Computed values

gas-phase insertion pathway from MoCl5 + SiH2 to Mo(SiH2Cl)Cl4 by ωB97X-D3(BJ) => Hirshfeld charge on the Mo in the product 0.50 e, Hirshfeld charge on the Si in the product 0.24 e
the reaction CH3C(C)CH* → CH3C(C)C* + H* on Ru(0001) by RPBE//rev-vdW-DF2 => activation barrier from the adsorbed reactant 0.70 eV
amorphous In-Ga-Zn-O (In:Ga:Zn = 5:1:3), O atom (neighbours Ga at 1.87 Å (which has 4 O), Zn at 2.00 Å (4 O), In at 2.15 Å (5 O), In at 2.43 Å (6 O)), defect-free, quenched sample 2, 1 eV broadening, energy scale calibrated to ZnO's measured peak by LAK with a full core hole on r²SCAN geometries (remark: such values missed their lab check; a learned potential made the glass) => onset of the O K-edge absorption (where the cross-section reaches 0.25 Mb) 532.52 eV, centroid of the O K-edge absorption (over 528 to 548 eV) 538.18 eV, peak energy of the O K-edge absorption (1st of 2 peaks) 534.7 eV, peak energy of the O K-edge absorption (2nd of 2 peaks) 545.3 eV
Mo(CO)5 adsorbed on the Mo (111) facet by optB88-vdW//rev-vdW-DF2 (remark: the same calculation in rev-vdW-DF2 missed its lab check; some starts fell apart, so it may be short-lived) => formation energy (against Mo(s), CH4(g), H2O(g) and H2(g)) 4.94 eV
additional lithium atom in the amorphous Ga2O3 matrix, Fermi level at mid-gap by r2SCAN (remark: not checked against measurements; a learned potential made the glass) => most stable charge state 1 e
c-Si, tantalum interstitial defect, charge +1, spin 1, about C3v symmetry by HSE06 (remark: the ground state is unsure; sensitive to the k-mesh) => net spin on all the Si atoms 1.26 electrons, net spin on all the Ta atoms 0.74 electrons
amorphous InGaZnO4 at zero adsorbate coverage, etch step *In + *OH + HCl(g) → *In-Cl + H2O(g) (HCl turning OH into H2O, with its Cl going to In; once the site has reacted with 1 HCl), 1.16 nm² cell by r²SCAN+rVV10 (remark: one patch of a glass that a learned potential made; other bonds change too; the reference surface relaxed to a lower form) => zero-point correction to the reaction energy (from the separated reactants to the separated products) 0.04 eV
AlH3 adsorbed on the Ir (111) facet by rev-vdW-DF2 (remark: a bond is so stretched that an adsorbate may be little more than its pieces) => zero-point energy change on adsorption 0.1 eV, net Bader charge on the adsorbate 1.06 e, work function change on adsorption (one adsorbate per 1.03 nm²) -0.25 eV, highest harmonic wavenumber of the adsorbate 2000 cm-1